formula  space group  theory  remark  K₃NaMo₂O₈–K₃NaW₂O₈ mixing energy (P3̄m1 endmembers as reference) [meV/atom]
K₃NaMoWO₈  P3m1, No. 156  HSE06  doubtful: it includes the strain energy of another functional's geometry  0.079